Computed values

compound; symmetry; theory; E_f [eV/atom]
triclinic Li2AgPuCl8; No. 2; r2SCAN+rVV10; -1.70